At the r²SCAN+rVV10 level, YPSe3S (P-1) shows a single-axis rms displacement u_rms (Y, 298 K) of 0.123 Å, a single-axis rms displacement u_rms (P, 298 K) of 0.114 Å, a single-axis rms displacement u_rms (Se, 298 K) of 0.130 Å and a single-axis rms displacement u_rms (S, 298 K) of 0.124 Å.